PBEsol predicts that a 2D form of Si₃C₅ (remark: doubtful) has an ionization potential of 4.97 eV.

PBE gives a 2D form of ordered GaTe₀.₂₅Se₀.₅S₀.₂₅ (remark: doubtful) an ionization potential of 5.49 eV.

revTPSS gives a 2D form of ordered HfSe₁.₅S₀.₅ (uniaxial strain of +0.8% parallel to the shortest primitive vector) an ionization potential of 5.69 eV.

PBE gives a 2D form of BiSbSeTe₂ (biaxial in-plane strain ε = +2%) (remark: doubtful) an ionization potential of 5.39 eV.